Computed values

Calculations on LiAg2VO4 (P21/c) with DFT-r2SCAN yield a ρ_calc of 5.18 g/cc and an E_compound − E_competing phases of 25 meV per atom.